First-principles data

Yb3Pd4Ge4 (Immm) by PBE → magnetic moment per atom 0.00 μB per atom
HfRhAu (P4/nmm) by r2SCAN → bulk modulus 176 GPa
Rb2KLuBr6 (P21/c) by HSE06 → calculated smallest direct band-gap energy Eg,dir 5.89 eV
Y3Al (Pm-3m) by r2SCAN → magnetic moment per atom 0.36 μB per atom
Zr3Si2 (P4/mbm) by r2SCAN → V/N 18.7 A^3/atom
NaSr2Cd2Bi4 (C2/m) by LDA → crystal density 7.91 g cm⁻³, electronic density of states at the Fermi level N(EF) 0.33 per eV per atom
Na2V4O9 (P4/n) by r2SCAN+U+rVV10 → crystal density 3.38 g cm⁻³, formation energy with respect to competing phases 89 meV atom⁻¹
LuAg4 (I4/m) by r2SCAN → ΔEf -0.20 eV atom⁻¹
NaZnP (P4/nmm) by r2SCAN → electronic part of the relative permittivity (εel) 7.82
La2CuRhO6 (P21/c) by r2SCAN → ΔEf -2.33 eV atom⁻¹
Ta2NbB6 (P6/mmm) by r2SCAN → crystal density 10.47 g cm⁻³, cohesive energy per atom 7.32 eV atom⁻¹, electronic density of states at the Fermi level N(EF) 0.31 per eV per atom
VCr6Al (P4/mmm) by PBE → V/N 12.4 A^3/atom